r²SCAN predicts that LuAlSi (lutetium aluminum silicide) (space group Cmcm) has a highest phonon energy of 47 meV.

r²SCAN+U predicts that MgFeGaO4 (space group Imma) has a highest phonon frequency of 700 cm-1, a mean phonon frequency of 381 cm-1, a Debye temperature of the mean phonon frequency of 730 K, a widest phonon gap of 0 cm-1, a zero point energy of 70.8 meV/atom and an isochoric specific heat at 298 K of 0.610 J/(g K).

r²SCAN predicts that Ba2AlSbO6 (space group Fm-3m) has a rms displacement along one axis at 0 K (Ba) of 0.032 Å, a rms displacement along one axis at 0 K (Al) of 0.047 Å, a rms displacement along one axis at 0 K (Sb) of 0.027 Å and a rms displacement along one axis at 0 K (O) of 0.055 Å.

r²SCAN+rVV10 gives Mg4Se3S (space group Pmn21) a mean on site force constant (Mg) of 102 N/m, a mean on site force constant (Se) of 114 N/m and a mean on site force constant (S) of 124 N/m.

r²SCAN gives BaCuP (barium copper phosphide) (space group P-6m2) (at 300 K) a median free path (heat carriers) of 40 nm, a median speed (heat carriers) of 2.4 km/s and a median lifetime (heat carriers) of 14 ps.

r²SCAN+rVV10 gives MgCdTe2 (magnesium cadmium telluride) (space group Pm) (remark: without LO-TO splitting) a highest zone-center phonon frequency of 273 cm⁻¹.

r²SCAN predicts that HoOF (space group R-3m) (at 300 K) has a cubic forces at classical thermal displacements percent of harmonic of 15, a four phonon percent of heat carrying phonons scattering of 5 and a tunnelling percent of conductivity of 5.

r²SCAN gives antifluorite Li2S (space group Fm-3m) a rms displacement along one axis at 298 K (Li) of 0.120 Å and a rms displacement along one axis at 298 K (S) of 0.090 Å.

r²SCAN+U predicts that Zn2FeCr3O8 (zinc iron chromium oxide) (space group R-3m) has a mean on site force constant (Zn) of 166 N/m, a mean on site force constant (Fe) of 255 N/m, a mean on site force constant (Cr) of 372 N/m and a mean on site force constant (O) of 234 N/m.

r²SCAN gives Na2NpPuN4 (sodium neptunium plutonium nitride) (space group P2/m) (at 300 K) a cubic forces at classical thermal displacements percent of harmonic of 14, a four phonon percent of heat carrying phonons scattering of 8 and a tunnelling percent of conductivity of 4.

r²SCAN+rVV10 and r²SCAN gives β-PbO (space group Pbcm) a strongest Raman line of 147 cm-1, a strongest Raman line percent of area of 59, a strongest Raman line efficiency of 2200 ×10⁻⁹ per cm per sr, a total Raman efficiency of 3700 ×10⁻⁹ per cm per sr and a mean electronic permittivity of 6.21.

HSE06 + spin-orbit coupling predicts that n-type carriers in Cd2SnSiP4 (space group I-4) has a Seebeck coefficient at 600 K (doping 1e+18 per cm³) of -408 μV/K, a Seebeck coefficient at 600 K (doping 1e+19 per cm³) of -240 μV/K, a Seebeck coefficient at 600 K (doping 1e+20 per cm³) of -152 μV/K and a Seebeck coefficient at 600 K (doping 1e+21 per cm³) of -82 μV/K.

r²SCAN gives Y2Ir2O7 (yttrium iridium oxide) (space group Fd-3m) a mean linear thermal expansion (1000 K) of 8.4 ppm/K and a mean linear thermal expansion (1300 K) of 8.4 ppm/K.

r²SCAN predicts that M-TbTaO4 (at 600 K) has a cubic forces at classical thermal displacements percent of harmonic of 20, a four phonon percent of heat carrying phonons scattering of 10 and a tunnelling percent of conductivity of 18.

r²SCAN gives TmNiSb (space group F-43m) (remark: signs depend on the cell's orientation) a Pockels coefficient (r41) of 2.24 pm/V.

r²SCAN gives Ba2NbO(PO4)2F (space group P21) an electron Frohlich coupling of 7.33, a hole Frohlich coupling of 9.70 and a mean longitudinal polar phonon of 55 meV.